Relaxed structures from a DFT study of O on Sb's site at the Al core of the 30° Shockley partial in AlSb (F-43m)

They can include metastable forms and reference structures, such as a clean host or a free molecule. Learned potentials proposed many of the starting structures, and made any amorphous part.

The defect in the dipole's cell (Al288OSb287, charge +1), relaxed in r2SCAN:
576
Lattice="23.3494 -21.4254 1.0394 22.1577 21.4254 -0.9375 0 0 17.4789" pbc="T T T"
Sb 13.608 10.257 -0.398
Al 16.15 11.141 -0.257
Sb 18.737 6.686 -0.204
Al 21.269 7.563 -0.162
Sb 21.232 10.237 -0.18
Sb 28.82 10.207 -0.198
Al 31.353 11.018 -0.234
Al 23.756 11.123 -0.168
Sb 16.177 13.826 -0.229
Al 18.72 14.701 -0.151
Al 26.273 14.686 -0.163
Sb 23.889 3.112 -0.084
Al 18.804 4.012 -0.135
Al 26.405 4 -0.109
Sb 26.416 6.672 -0.116
Al 28.967 7.545 -0.129
Sb 23.756 13.797 -0.135
Sb 18.789 17.377 -0.063
Sb 26.302 17.36 -0.088
Al 24.014 0.438 0.045
Al 16.575 0.454 0.049
Al 21.328 18.283 -0.034
Sb 14.12 -0.497 0.138
Al 29.271 -3.113 0.249
Al 14.144 -3.181 0.301
Sb 31.908 -7.551 0.421
Sb 34.457 -3.889 0.415
Al 11.689 -6.885 0.503
Al 34.439 -6.598 0.524
Sb 11.714 -4.254 0.512
Sb 9.168 -7.726 0.695
Al 6.649 -3.162 0.783
Al 37.012 -3.033 0.905
Sb 6.7 -0.467 0.938
Al 4.252 0.482 1.046
Sb 44.897 -0.461 1.164
Al 42.396 0.447 1.226
Sb 4.609 3.141 1.314
Sb 37.174 -0.359 1.357
Al 7.177 4.012 1.392
Al 37.608 4.071 1.544
Sb 7.234 6.693 1.492
Sb 37.574 6.722 1.62
Al 9.786 7.553 1.701
Sb 12.441 3.071 1.825
Sb 35.081 3.334 1.758
Al 12.341 11.183 1.762
Sb 14.912 6.685 1.869
Sb 32.661 10.07 1.94
Sb 17.428 10.251 1.939
Sb 10.44 -0.679 2.001
Al 14.969 4.006 1.954
Al 30.175 4.012 2.007
Sb 22.544 6.67 2.028
Al 17.45 7.573 1.964
Al 25.068 7.553 2.022
Sb 25.016 10.225 2.012
Al 19.963 11.132 2
Al 27.53 11.112 1.968
Sb 19.977 13.808 2.036
Sb 27.525 13.781 2.002
Sb 32.746 -0.412 2.113
Sb 20.081 3.113 2.072
Sb 27.674 3.114 2.075
Al 22.604 3.997 2.085
Sb 30.344 6.676 2.064
Al 33.018 7.353 2.103
Al 22.504 14.699 2.058
Sb 22.56 17.375 2.145
Al 25.084 18.28 2.122
Sb 25.322 -0.451 2.224
Al 20.24 0.443 2.245
Al 27.836 0.445 2.186
Al 22.919 -17.39 2.346
Sb 17.733 -0.456 2.293
Al 12.823 0.444 2.253
Sb 20.399 -18.297 2.375
Sb 22.976 -14.713 2.432
Al 25.509 -13.822 2.446
Al 22.988 -6.687 2.448
Sb 22.934 -4.013 2.376
Al 17.878 -3.13 2.404
Al 25.458 -3.122 2.382
Al 17.938 -13.806 2.502
Sb 17.957 -11.145 2.524
Sb 25.542 -11.143 2.477
Al 20.481 -10.251 2.48
Al 28.076 -10.253 2.528
Sb 20.464 -7.58 2.463
Sb 28.074 -7.572 2.498
Al 15.424 -6.722 2.548
Sb 15.379 -4.046 2.5
Sb 30.569 -3.989 2.478
Al 33.091 -3.045 2.532
Al 30.606 -6.671 2.581
Al 10.404 -3.294 2.621
Al 35.036 0.799 2.598
Sb 33.163 -11.172 2.689
Al 12.938 -10.296 2.675
Sb 12.925 -7.64 2.711
Sb 35.712 -7.54 2.741
Al 7.883 -6.777 2.852
Sb 7.893 -4.111 2.913
Al 38.257 -6.674 2.981
Al 8.165 0.452 3.005
Sb 38.311 -3.986 3.07
Al 40.882 -3.136 3.167
Sb 3.08 -0.463 3.239
Al 0.587 0.458 3.297
Sb 41.14 -0.467 3.392
O 34.196 6.584 3.377
Al 38.647 0.422 3.491
Sb 8.502 3.081 3.56
Sb 38.792 3.121 3.716
Al 35.921 7.347 3.656
Al 33.994 4.714 3.774
Al 11.079 3.912 3.942
Sb 11.074 6.618 3.915
Al 13.609 7.558 4.03
Sb 13.61 10.255 3.971
Al 31.304 11.105 4.018
Sb 31.588 3.321 4.143
Al 28.862 7.576 4.12
Sb 28.793 10.238 4.147
Al 16.149 11.147 4.11
Sb 16.169 13.834 4.136
Sb 16.258 3.111 4.179
Al 18.794 4.002 4.237
Al 26.391 3.992 4.246
Sb 18.73 6.677 4.164
Sb 26.348 6.667 4.198
Al 21.262 7.561 4.202
Sb 21.231 10.236 4.186
Al 23.755 11.127 4.196
Sb 23.766 13.803 4.23
Al 18.712 14.704 4.221
Al 26.286 14.695 4.199
Al 31.607 0.554 4.323
Sb 23.879 3.104 4.278
Sb 18.77 17.381 4.315
Sb 26.343 17.374 4.276
Al 21.307 18.282 4.34
Sb 21.534 -0.468 4.416
Sb 29.097 -0.375 4.413
Al 16.41 0.446 4.445
Al 24.039 0.431 4.395
Sb 24.163 -18.289 4.526
Al 26.7 -17.385 4.546
Al 21.648 -3.144 4.549
Al 19.14 -17.399 4.573
Sb 26.772 -14.708 4.634
Al 21.713 -13.818 4.623
Sb 24.268 -7.566 4.639
Al 19.171 -6.738 4.647
Sb 19.134 -4.055 4.583
Sb 26.761 -3.985 4.587
Al 29.291 -3.061 4.628
Sb 13.881 -0.476 4.562
Sb 19.186 -14.719 4.656
Al 29.314 -13.821 4.706
Sb 21.745 -11.141 4.657
Sb 29.356 -11.136 4.726
Al 16.629 -10.37 4.716
Al 24.274 -10.245 4.657
Sb 16.652 -7.673 4.712
Al 26.8 -6.669 4.668
Al 14.101 -3.147 4.672
Sb 14.091 -11.367 4.8
Al 31.897 -10.243 4.848
Sb 31.915 -7.545 4.788
Sb 34.478 -3.884 4.775
Al 11.63 -6.708 4.874
Al 34.448 -6.596 4.89
Sb 11.594 -4.012 4.894
Sb 9.142 -7.651 5.017
Al 6.713 -3.166 5.142
Sb 6.978 -0.482 5.245
Al 35.079 0.892 5.196
Al 37.044 -3.04 5.251
Al 4.448 0.451 5.376
Sb 44.818 -0.461 5.557
Al 42.32 0.452 5.628
Sb 37.366 -0.388 5.696
Sb 4.639 3.125 5.672
Al 7.196 4.003 5.741
Sb 7.246 6.686 5.849
Al 37.606 4.098 5.932
Sb 37.424 6.748 5.862
Sb 35.044 3.494 5.963
Al 9.794 7.552 6.063
Al 12.343 11.183 6.13
Sb 12.402 3.046 6.218
Sb 14.901 6.666 6.243
Sb 32.56 10.335 6.233
Al 14.948 3.981 6.332
Al 30.176 3.985 6.325
Al 17.441 7.563 6.332
Sb 17.425 10.244 6.304
Al 27.521 11.112 6.343
Sb 20.085 3.112 6.437
Sb 27.659 3.113 6.433
Sb 22.54 6.67 6.391
Sb 29.974 6.659 6.368
Al 25.061 7.556 6.38
Sb 25.009 10.226 6.379
Al 19.961 11.126 6.367
Sb 19.981 13.803 6.399
Sb 27.515 13.778 6.375
Al 22.508 14.698 6.422
Sb 32.994 -0.315 6.474
Al 22.607 3.997 6.452
Sb 22.569 17.374 6.502
Al 25.092 18.285 6.476
Sb 17.762 -0.464 6.592
Sb 25.278 -0.459 6.607
Al 20.262 0.442 6.575
Al 27.778 0.441 6.576
Sb 20.377 -18.294 6.747
Al 22.903 -17.388 6.717
Sb 22.925 -4.019 6.748
Sb 22.969 -14.711 6.798
Al 17.84 -13.803 6.788
Al 25.502 -13.811 6.815
Sb 25.544 -11.133 6.845
Al 20.472 -10.256 6.839
Sb 20.456 -7.584 6.834
Al 22.981 -6.693 6.815
Sb 15.38 -4.056 6.835
Sb 30.608 -3.952 6.841
Al 17.879 -3.137 6.754
Al 25.448 -3.129 6.75
Al 12.668 0.425 6.804
Al 32.269 7.804 6.757
Sb 17.943 -11.144 6.89
Al 28.08 -10.241 6.898
Sb 28.088 -7.556 6.866
Al 15.424 -6.731 6.895
Al 30.625 -6.646 6.945
Al 33.139 -2.989 6.881
Al 12.962 -10.327 6.996
Sb 12.924 -7.664 6.995
Sb 33.166 -11.174 7.055
Sb 35.711 -7.542 7.11
Al 7.87 -6.785 7.224
Al 10.376 -3.288 7.195
Sb 7.869 -4.122 7.316
Al 38.255 -6.673 7.352
Sb 38.299 -3.985 7.447
Al 40.866 -3.128 7.548
Sb 3.125 -0.456 7.53
Al 0.626 0.458 7.611
Al 8.005 0.48 7.56
Sb 10.373 -0.67 7.81
Sb 41.048 -0.451 7.807
Al 38.542 0.48 7.941
Sb 8.464 3.111 7.951
Sb 38.77 3.152 8.105
Al 36.369 7.632 8.176
Al 11.057 3.927 8.325
Al 33.848 4.046 8.299
Sb 11.066 6.628 8.289
Sb 13.611 10.256 8.34
Al 13.608 7.56 8.401
Sb 16.28 3.112 8.545
Sb 31.379 3.14 8.538
Sb 18.736 6.686 8.532
Sb 33.875 6.716 8.469
Sb 28.77 10.236 8.53
Al 16.154 11.141 8.477
Al 31.267 11.153 8.473
Sb 16.179 13.825 8.498
Al 31.599 0.476 8.615
Sb 23.877 3.104 8.648
Al 18.804 4.013 8.602
Al 26.393 3.991 8.623
Sb 26.274 6.663 8.594
Al 21.267 7.564 8.572
Al 28.764 7.572 8.596
Sb 21.23 10.238 8.558
Al 23.752 11.123 8.571
Sb 23.755 13.797 8.603
Al 18.722 14.7 8.586
Al 26.272 14.688 8.575
Sb 26.3 17.361 8.65
Sb 29.094 -0.445 8.744
Sb 18.791 17.377 8.672
Al 21.33 18.283 8.705
Sb 21.493 -0.453 8.797
Al 24.005 0.432 8.777
Al 16.576 0.454 8.785
Sb 24.171 -18.289 8.882
Al 19.128 -17.389 8.943
Al 26.709 -17.389 8.899
Al 21.649 -3.125 8.919
Sb 14.121 -0.496 8.873
Sb 19.12 -14.711 8.97
Sb 26.776 -14.712 8.99
Al 21.667 -13.824 8.966
Sb 21.732 -11.149 9.019
Al 24.263 -10.257 9.024
Sb 24.258 -7.58 9.004
Al 19.195 -6.689 9.02
Al 26.789 -6.69 9.034
Sb 19.134 -4.016 8.954
Sb 26.741 -4.014 8.952
Al 14.146 -3.178 9.034
Al 29.27 -3.113 8.99
Al 29.32 -13.833 9.067
Sb 29.356 -11.146 9.091
Al 16.707 -10.252 9.094
Sb 16.678 -7.583 9.088
Sb 34.466 -3.894 9.146
Sb 14.188 -11.135 9.202
Al 31.895 -10.25 9.213
Sb 31.91 -7.551 9.156
Al 11.693 -6.884 9.236
Sb 11.717 -4.253 9.243
Al 34.442 -6.602 9.258
Sb 9.136 -7.625 9.398
Al 6.647 -3.161 9.518
Al 37.029 -3.063 9.643
Sb 6.7 -0.467 9.675
Al 4.251 0.481 9.785
Sb 44.896 -0.46 9.9
Al 42.395 0.45 9.956
Sb 37.2 -0.404 10.091
Sb 4.607 3.139 10.051
Al 7.176 4.009 10.131
Sb 7.232 6.69 10.231
Al 37.575 4.076 10.324
Sb 37.608 6.738 10.347
Al 9.785 7.55 10.439
Sb 35.071 3.244 10.492
Al 12.34 11.177 10.499
Sb 12.443 3.071 10.565
Sb 14.918 6.686 10.611
Al 32.557 7.639 10.648
Sb 32.567 10.291 10.614
Sb 10.442 -0.681 10.737
Al 14.972 4.007 10.694
Sb 30.08 6.677 10.731
Al 17.458 7.574 10.708
Sb 17.43 10.253 10.679
Al 19.967 11.13 10.744
Al 27.519 11.122 10.73
Sb 27.519 13.789 10.746
Sb 32.735 -0.456 10.85
Sb 20.081 3.115 10.81
Sb 27.647 3.105 10.815
Al 22.604 3.997 10.825
Al 30.147 3.999 10.754
Sb 22.521 6.67 10.775
Al 25.033 7.56 10.788
Sb 25.008 10.23 10.757
Sb 19.98 13.807 10.776
Al 22.509 14.696 10.801
Al 27.81 0.431 10.922
Sb 22.562 17.373 10.885
Al 25.087 18.277 10.866
Sb 25.301 -0.46 10.959
Sb 17.734 -0.449 11.031
Al 12.825 0.444 10.991
Al 20.242 0.447 10.983
Sb 20.39 -18.292 11.102
Al 22.912 -17.389 11.077
Sb 22.954 -14.713 11.141
Sb 22.929 -4.016 11.112
Al 17.882 -3.122 11.141
Al 25.451 -3.131 11.118
Al 17.961 -13.807 11.214
Al 25.493 -13.826 11.171
Sb 25.534 -11.148 11.21
Al 20.49 -10.248 11.213
Sb 20.469 -7.576 11.199
Sb 28.066 -7.584 11.234
Al 22.99 -6.689 11.183
Sb 15.38 -4.032 11.237
Sb 30.562 -4.011 11.216
Sb 17.973 -11.138 11.262
Al 28.069 -10.262 11.263
Al 15.425 -6.705 11.287
Al 30.6 -6.689 11.317
Al 33.089 -3.08 11.266
Al 35.056 0.707 11.331
Sb 33.161 -11.176 11.426
Al 12.937 -10.281 11.423
Al 10.407 -3.296 11.359
Sb 12.924 -7.624 11.452
Sb 35.713 -7.549 11.476
Al 7.872 -6.759 11.607
Al 38.264 -6.699 11.717
Sb 7.891 -4.098 11.655
Al 8.165 0.444 11.748
Sb 38.327 -4.021 11.802
Al 40.889 -3.144 11.905
Sb 3.08 -0.464 11.979
Al 0.586 0.458 12.035
Sb 41.156 -0.474 12.127
Al 38.659 0.395 12.224
Sb 8.5 3.075 12.3
Sb 38.805 3.097 12.451
Al 36.368 7.612 12.562
Al 11.078 3.909 12.682
Al 33.866 4.16 12.699
Sb 11.072 6.615 12.655
Sb 13.608 10.254 12.712
Sb 33.842 6.8 12.792
Al 13.609 7.557 12.77
Al 31.303 11.145 12.823
Sb 16.262 3.116 12.92
Sb 31.425 3.1 12.911
Sb 18.737 6.681 12.913
Al 28.827 7.571 12.925
Sb 21.236 10.236 12.934
Sb 28.798 10.239 12.896
Al 16.149 11.142 12.854
Sb 16.17 13.827 12.883
Sb 23.876 3.107 13.02
Al 18.799 4.005 12.979
Al 26.386 3.995 12.998
Sb 26.322 6.669 12.96
Al 21.273 7.561 12.966
Al 23.762 11.123 12.953
Sb 23.771 13.8 12.977
Al 18.713 14.7 12.962
Al 26.293 14.692 12.955
Sb 26.346 17.37 13.022
Sb 29.017 -0.464 13.149
Al 24.041 0.437 13.137
Al 31.517 0.403 13.061
Sb 18.772 17.376 13.057
Al 21.309 18.28 13.081
Sb 21.538 -0.453 13.157
Al 16.414 0.451 13.185
Sb 24.159 -18.288 13.258
Al 19.148 -17.4 13.309
Al 26.697 -17.387 13.281
Sb 19.152 -4.018 13.322
Sb 26.728 -4.024 13.326
Al 21.663 -3.124 13.289
Sb 13.884 -0.47 13.303
Sb 19.211 -14.722 13.378
Sb 26.758 -14.71 13.365
Al 21.727 -13.823 13.352
Al 29.304 -13.826 13.441
Sb 21.745 -11.146 13.394
Al 24.27 -10.256 13.395
Sb 24.255 -7.581 13.377
Al 19.212 -6.689 13.387
Al 26.785 -6.699 13.407
Al 14.104 -3.139 13.413
Al 29.253 -3.126 13.367
Sb 29.349 -11.142 13.463
Al 16.724 -10.253 13.459
Sb 16.7 -7.585 13.454
Sb 31.911 -7.556 13.527
Sb 34.481 -3.906 13.514
Sb 14.218 -11.162 13.563
Al 31.892 -10.252 13.585
Al 11.63 -6.697 13.624
Al 34.446 -6.612 13.627
Sb 11.596 -4.002 13.635
Sb 9.135 -7.619 13.777
Al 6.719 -3.18 13.9
Al 35.119 0.701 13.946
Al 37.066 -3.103 13.989
Sb 6.98 -0.492 13.992
Al 4.449 0.448 14.117
Sb 44.821 -0.462 14.298
Sb 37.434 -0.477 14.435
Al 42.323 0.448 14.369
Sb 4.636 3.123 14.41
Al 7.193 4.001 14.48
Sb 7.239 6.685 14.586
Al 37.618 4.077 14.652
Sb 37.65 6.735 14.704
Sb 35.131 3.222 14.817
Al 9.789 7.551 14.801
Al 12.339 11.181 14.871
Sb 12.401 3.045 14.959
Sb 14.899 6.667 14.985
Al 32.583 7.629 15.004
Sb 17.424 10.243 15.049
Sb 32.581 10.277 14.986
Al 14.948 3.982 15.073
Al 30.153 3.998 15.082
Sb 30.106 6.674 15.09
Al 17.44 7.562 15.078
Sb 25.029 10.222 15.134
Al 19.961 11.126 15.112
Al 27.547 11.098 15.102
Sb 19.98 13.803 15.142
Sb 27.526 13.767 15.129
Sb 32.963 -0.39 15.199
Sb 20.091 3.119 15.18
Sb 27.65 3.105 15.182
Al 22.614 4.001 15.2
Sb 22.57 6.675 15.156
Al 25.104 7.551 15.173
Al 22.508 14.697 15.165
Sb 22.568 17.373 15.244
Al 25.092 18.285 15.22
Sb 17.767 -0.454 15.335
Al 20.268 0.45 15.319
Al 27.771 0.432 15.321
Sb 25.272 -0.462 15.351
Sb 20.388 -18.297 15.482
Al 22.909 -17.389 15.455
Sb 22.969 -14.712 15.541
Sb 22.926 -4.016 15.49
Al 17.885 -3.125 15.497
Al 25.446 -3.132 15.493
Al 12.667 0.425 15.547
Al 17.992 -13.801 15.582
Al 25.5 -13.816 15.556
Sb 17.98 -11.133 15.635
Sb 25.538 -11.139 15.587
Al 28.075 -10.252 15.639
Al 20.495 -10.246 15.587
Sb 20.469 -7.574 15.576
Sb 28.077 -7.571 15.607
Al 15.432 -6.711 15.641
Al 22.989 -6.689 15.558
Sb 15.385 -4.039 15.578
Sb 30.587 -3.987 15.58
Al 33.119 -3.04 15.621
Sb 12.932 -7.637 15.746
Al 30.613 -6.671 15.686
Sb 33.162 -11.176 15.795
Al 12.947 -10.295 15.752
Sb 35.706 -7.544 15.854
Al 10.377 -3.29 15.94
Al 7.89 -6.815 16.013
Al 38.253 -6.686 16.104
Sb 7.877 -4.145 16.078
Sb 38.299 -4.002 16.21
Al 40.865 -3.135 16.29
Sb 3.125 -0.456 16.272
Al 8.005 0.48 16.303
Al 0.626 0.459 16.353
Sb 10.372 -0.672 16.554
Sb 41.059 -0.46 16.553
Al 38.554 0.467 16.683
Sb 8.462 3.111 16.691
Sb 38.806 3.137 16.82
Al 36.396 7.602 16.9
Al 33.882 4.05 17.014
Sb 11.062 6.629 17.027
Al 11.055 3.928 17.064
Sb 33.904 6.709 17.125
Al 13.602 7.561 17.14
Al 31.609 0.48 17.34
Sb 16.279 3.112 17.286
Sb 31.404 3.141 17.268
Sb 21.5 -0.448 17.541
Sb 29.103 -0.446 17.481
Sb 24.172 -18.289 17.624
Al 26.711 -17.39 17.64
Al 19.158 -17.394 17.688
Sb 26.775 -14.712 17.733
Al 21.711 -13.822 17.739
Sb 24.261 -7.577 17.75
Sb 19.138 -4.014 17.696
Sb 26.742 -4.012 17.694
Al 21.652 -3.121 17.662
Sb 19.185 -14.717 17.776
Al 29.32 -13.833 17.808
Sb 21.742 -11.146 17.771
Sb 29.355 -11.146 17.833
Al 16.706 -10.257 17.825
Al 24.27 -10.254 17.771
Sb 16.684 -7.585 17.826
Al 19.198 -6.688 17.759
Al 26.791 -6.689 17.776
Sb 14.196 -11.152 17.933
Al 31.895 -10.249 17.956
